Calculated properties

| Crystal | Space group | System | Method | Remark | Result |
|---|---|---|---|---|---|
| carbon at the Σ19 (331)[1$\bar{1}$0] symmetric tilt grain boundary in fcc copper | - | interstitial site, solute coverage 0.9 atoms/nm² | LAK + Landauer transport | the same calculation in r2SCAN missed its lab check on pure metals' clean boundaries; may not be converged | solute contribution to the specific grain boundary resistance 0.052 fΩ m²; RA product 0.315 fΩ m²; mean reflection coefficient for electrons 26.7 %; areal Landauer conductance 0.8458 ×10¹⁵ S/m² |
| gas-phase formation of SiCl$_3$CH$_3$ and GaH(CH$_3$)$_2$ from SiHCl$_3$ and Ga(CH$_3$)$_3$ via ligand exchange | - | - | transition-state theory with Eckart tunneling on PBE0-D3(BJ)//ωB97X-D3(BJ) | not checked against measurements | log₁₀ of the second-order rate constant (cm³ molecule⁻¹ s⁻¹) in the infinite-pressure limit at 100 °C -27.3; log₁₀ of the second-order rate constant (cm³ molecule⁻¹ s⁻¹) in the infinite-pressure limit at 200 °C -24.8; log₁₀ of the second-order rate constant (cm³ molecule⁻¹ s⁻¹) in the infinite-pressure limit at 300 °C -23.1; log₁₀ of the second-order rate constant (cm³ molecule⁻¹ s⁻¹) in the infinite-pressure limit at 400 °C -21.9 |
| HfN | Fm$\bar{3}$m | vacancy-assisted Os migration, on the Hf sublattice, in a pair with one Hf vacancy | RPBE on r²SCAN geometries | the same calculation in r2SCAN missed its lab check | diffusion activation energy at constant vacancy concentration 2.37 eV |
| InAs | F$\bar{4}$3m | uniaxial strain ⊥ (100), zero transverse strain | r2SCAN meta-GGA | - | true stress at 18% elongation 11.5 GPa; true stress at 21% elongation 12.7 GPa; true stress at 24% elongation 13.7 GPa; true stress at 27% elongation 14.4 GPa; true stress at 30% elongation 15.0 GPa; true stress at 33% elongation 15.3 GPa |
| zinc-blende GaP | F-43m | Ru on Ga's site, in its lowest form at each charge | DD-r²SCAN | not checked against measurements | relaxation volume in charge state 0 -4.0 Å³; minimum dE_f/dε over defect orientations for biaxial tensile strain in the (001) plane, charge state 0 -12 meV/%; max. slope of formation energy vs. (001) biaxial tensile strain across orientational variants of the defect, charge 0 45 meV/%; minimum ∂E$_{form}$/∂ε over orientations, uniaxial tension along [110] with lateral relaxation, charge state 0 -41 meV/%; strain derivative of the defect formation energy for uniaxial stress along [110] (tensile strain positive), charge state 0, maximum over defect orientations 29 meV/% |
| clean anatase TiO$_2$(101) | - | surface O atom (bonded to 2 Ti, and to Al of the adsorbate; level with the adsorbate-free surface's top heavy atom) beside intact adsorbed AlEt3, adsorbed at an areal density of 0.86/nm² | PBEsol ΔSCF on r²SCAN+rVV10 geometries | its lab check passed, but had no case like this; at best metastable, as a reacted form is lower | E$_B$(O 1s) (adsorbate-free surface E$_{vac}$ = 0, calibrated to one experimental line) 535.93 eV; O 1s relative binding energy (substrate line set to zero) 0.26 eV |
| non-crystalline In–Ga–Zn oxide with [In]:[Ga]:[Zn] = 1:3:6 | - | In atom (bonded to 5 O; 3.99 Å from the defect) at an O vacancy holding one H (charge +1; as H on metal; the missing O was bonded to 1 Ga and 3 Zn; nearest metals Zn at 1.6 Å, Ga at 2.3 Å, Zn at 2.5 Å, Ga at 3.0 Å and Zn at 3.2 Å) | r2SCAN meta-GGA | not checked against measurements; a learned potential made the glass; without the cell's charged background, about 0.2 eV higher per unit of positive charge; with the core hole its sign may differ | ΔE$_B$(In 1s, initial state) with respect to the pristine-film In average 0.45 eV; ΔE$_B$(In 1s, initial state) with respect to the same site in the defect-free cell 0.24 eV |
| gas-phase formation of Re(C$_2$H$_5$)F$_5$ and Al(C$_2$H$_5$)$_2$F from ReF$_6$ and Al(C$_2$H$_5$)$_3$ via ligand exchange | - | - | r²SCAN-D4//ωB97X-D3(BJ) | not checked against measurements; strong spin-orbit coupling is left out | enthalpy of the doublet transition state relative to the separated reactants at 298 K -16.8 kJ/mol |
| pristine Ni(111) | - | ordered monolayer of the phosphonic acid C12H24F3O3P (R-PO(OH)2 → RPO3H* + ½ H2, R = 12,12,12-trifluorododecyl), 3.85 molecules/nm², 1 per cell | rev-vdW-DF2 | this kind of calculation missed its lab check; such tilts were far too large | chain tilt with respect to the substrate normal 51 deg |
| near-interface O vacancy complexed with 2 F atoms for SiO$_2$ on the polar faces of Al$_{0.25}$Ga$_{0.75}$N | - | 1.0 Å on the a-SiO$_2$ side of interface 1, Al$_{0.25}$Ga$_{0.75}$N(0001) metal face | HSE06 hybrid DFT | one site in one model; includes a wider rearrangement of the stack; not checked against measurements | binding energy (positive if bound) relative to 2 separate atoms of interstitial F 4.1 Å into the amorphous SiO2 (Fermi level at the VBM of Al0.25Ga0.75N) 3.16 eV; binding energy (positive if bound) relative to 2 separate atoms of interstitial F 4.1 Å into the amorphous SiO2 (Fermi level at mid-gap of Al0.25Ga0.75N) 4.97 eV |
| bixbyite In$_2$O$_3$ | Ia$\bar{3}$ | Ti–Zn complex (Ti$_{In}$–Zn$_{In}$), charge +1, spin 1/2, on the In site with 6 O at a mean 2.19 Å and the In site with 6 O at a mean 2.19 Å, about C1 symmetry, nucleus: In with 6 O at 2.15 to 2.19 Å, 2.16 Å from the atom with the most spin | HSE06 hybrid DFT | a lower, rearranged state exists; the isotropic part lacks core polarization | indium-115 isotropic HFC constant -119 MHz; ¹¹⁵In anisotropic HF coupling A$_{aniso}$ (A∥ = A$_{iso}$ + 2A_aniso) -3.29 MHz |
| a-Si:H supercell of composition H$_{12}$Si$_{108}$ (hydrogen atomic fraction 10%) | - | reaction Si-H + HBr → Si-Br + H2 of one molecule with one Si-H bond, bond length 1.5 Å (site chosen for a low product energy), attacked Si bonded to 1 H and 3 Si, leaving H bonded to 1 Si | r²SCAN+rVV10 | barely checked against measurements; a learned potential made the glass; some cells of the glass have a lower form; probably about 0.2 eV too low, to judge by coupled cluster on molecules | transition-state energy relative to the gas-phase molecule and pristine glass 0.95 eV |